Q: What does r2SCAN give for CuBe7Zn4 (space group R3m)?
A: The net spin moment is 0.0 μB per atom.

Q: What does r²SCAN+rVV10 give for VSbO₅ (space group P4₁2₁2, No. 92)?
A: The net spin moment is 0.0 μB per atom.

Task: estimate the r2SCAN result for Ho₂InGe₂ (space group P4/mbm, No. 127) (remark: 4f moments left out).
Answer: net spin moment 0.0 μB per atom

Q: What does r2SCAN give for Pd₃B (space group Cmcm, No. 63)?
A: The net spin moment is 0.0 μB per atom.

Task: estimate the r2SCAN result for SrCaBN2F (space group R3m).
Answer: net spin moment 0.0 μB per atom

Task: estimate the r²SCAN+rVV10 result for Gd3Ir2Te (space group Pmn21) (remark: the magnetic order is undecided).
Answer: net spin moment 3.6 μB per atom

Task: estimate the r2SCAN result for BiNbO₅ (space group P1̄, No. 2).
Answer: net spin moment 0.0 μB per atom

Q: What does r²SCAN+rVV10 give for RbClO₄ (space group P3̄m1, No. 164)?
A: The net spin moment is 0.0 μB per atom.